Simulation summary

r²SCAN-L predicts that ZnPbSn2S2Se2 (space group P2/m) (remark: doubtful: the cell and its end members may not have kept one structure) has an energy of mixing ΔE_mix (reference states: PbSnSSe and ZnSnSSe, both in space group P2/m) of 50.64 meV/atom.